When PbC2O4 (space group C2/c) is calculated with rev-vdW-DF2 (remark: doubtful: it includes the strain energy of another functional's geometry), the formation energy is -1.3 eV atom⁻¹. Experimentally, PbC2O4 (P-1) has a formation enthalpy of -851.4 kJ/mol (298 K).